formula & space group & case & functional & theoretical lowest direct bandgap [eV] & experiment \\
\hline
Hf2SnGeO8 & Cmmm & - & PBE & 2.072 & - \\
AlIn₂Cu₃O₆ & C2/m & uniaxial strain ε = +1.5% along [001] & PBEsol+D3 & 1.189 & - \\
Al₂GaSb₃ & I4̄m2 & uniaxial strain ε = -1% along [001] & PBEsol & 0.613 & - \\
S & P3221 & at 3 GPa & LDA & 1.160 & - \\
alpha-SnSe & Pnma & +0.75% uniaxial strain along [010] & LDA (VWN) & 0.644 & unstrained SnSe (Pnma): smallest direct gap = 1.3 eV \\
Cu₃NaO₂ & R3̄m & - & HSE06 & 2.727 & - \\
Sn₂TiS₆ & - & nanosheet & HSE06 & 1.858 & - \\
MoSSe & - & nanosheet, +2% equibiaxial in-plane strain & LDA & 1.378 & - \\